First-principles data

With transition-state theory on rev-vdW-DF2//r2SCAN+rVV10 (no better than guessing on published processes), we obtain for the initial uptake of tetrakis(ethylmethylamido)hafnium after the inhibitor (dimethylamino)trimethylsilane (100 Pa; a layer with a one-molecule gap in each cell wherever it stays) on clean W(110) vs. a-Si3N4 bearing 4.3 NH2/nm² and 4.3 NH/nm² (at 10 Pa precursor) (remark: this method missed its lab check on sticking probabilities; first steps on ideal surfaces, not a film's selectivity; one patch of a glass that a learned potential made; the slab has a lower form; this approach missed its lab check on selectivity) a log10 of the uptake rate ratio of W(110) to Si3N4 at 150 °C of 2.2, a log10 of the uptake rate ratio of W(110) to Si3N4 at 250 °C of 3.5 and a log10 of the uptake rate ratio of W(110) to Si3N4 at 350 °C of 3.8.